Computed values

## Th₈Co₅Si₉ in Amm2
r2SCAN meta-GGA results
calculated band gap: 0.00 eV